r2SCAN ΔSCF gives a Ga atom (neighbours O at 1.79, 1.89 and 1.96 Å; H at 1.61 Å; nearest metal Zn at 2.68 Å; 1.61 Å from the defect) at interstitial H (charge -1; as H on metal; nearest metals Ga at 1.6 Å, Zn at 1.7 Å, In at 2.9 Å, Zn at 3.0 Å and Zn at 3.5 Å) in amorphous InGaZnO4 (remark: not checked against measurements; a learned potential made the glass; usually not the lowest form at this charge; includes a lasting rearrangement of the glass; without the cell's charged background, about 0.2 eV higher per unit of positive charge) a ΔBE(Ga 2p) relative to the Ga mean in the defect-free film of 0.47 eV.